Calculated properties

OsLiF6 [R-3]; DFT-r2SCAN; formation energy: -2.37 eV/atom
V2SiO4 [Fd-3m]; r²SCAN+U; formation energy: -2.61 eV/atom
Ni2YbGe2 [I4/mmm]; DFT-r2SCAN; formation energy: -0.63 eV/atom
Rb2Co(H2P2O7)2·2H2O [P-1]; r²SCAN+U; formation energy: -1.93 eV/atom
Cu2Ba2P2Te2O13 [C2/c]; DFT-r2SCAN; formation energy: -2.04 eV/atom
BaAg2SnSe4 [I222]; r²SCAN+rVV10; formation energy: -0.86 eV/atom
Au2SbF8 [C2/m]; r²SCAN+rVV10; formation energy: -1.70 eV/atom
Bi2Ca2O2S3 [C2/m]; DFT-r2SCAN; formation energy: -1.68 eV/atom
Sn3MgCu2S8 [R-3m]; DFT-r2SCAN; formation energy: -0.66 eV/atom
Ag2B2Se3S [C2]; DFT-r2SCAN; formation energy: -0.18 eV/atom
Re3N [P-6m2]; DFT-r2SCAN; formation energy: -0.10 eV/atom
Ga5AgS8 [P-42m]; DFT-r2SCAN; formation energy: -0.76 eV/atom
InSbTe3 [P21/m]; r²SCAN+rVV10; formation energy: -0.26 eV/atom
NbIrBa2O6 [Fm-3m]; DFT-r2SCAN; formation energy: -2.62 eV/atom
SrZrGe2O7 [C2]; DFT-r2SCAN; formation energy: -2.66 eV/atom
La2SiO4CN2 [P21/c]; DFT-r2SCAN; formation energy: -2.61 eV/atom